rhombohedral Cl6CsI [R-3m] | LDA | direction-averaged hole mass m_h (harmonic mean): 1.602 m0 | arithmetic mean of the Voigt and Reuss shear moduli: 8.10 GPa | E_VRH: 21.40 GPa | elastic constant C11: 31.93 GPa | elastic constant C12: 13.89 GPa
(100)-oriented monoclinic HfMoN6Ti4 surface [C2/m], film thickness 9.1 Å | r2SCAN+rVV10 | calculated bandgap: 0.00 eV